* SiH on GaSe: r2SCAN+rVV10 with HSE06 band edges electron barrier from the lower sheet into the upper 0.700 eV
* BiI₃/In2Se3-oct vdW heterojunction: r2SCAN+rVV10 with HSE06 band edges electron barrier from the lower sheet into the upper 0.710 eV
* W₀.₇₅Mo₀.₂₅Te₂/MoSTe vdW heterojunction: r2SCAN+rVV10 with HSE06 band edges electron barrier from the lower sheet into the upper -0.319 eV
* ZrS3 on GaSe: r2SCAN+rVV10 with HSE06 band edges electron barrier from the lower sheet into the upper -1.253 eV